Calculated properties

Task: estimate the r2SCAN+rVV10 result for a surface O atom (bonded to 2 Si; 2.7 Å below the surface's top heavy atom; one of 14 alike) of amorphous SiO2 surface at a coverage of 4.1 F atoms per nm² (remark: one small patch, and a learned potential made the glass; the surface is metastable, as it has a lower form).
Answer: internuclear distance of the oxygen-silicon bond 1.62 Å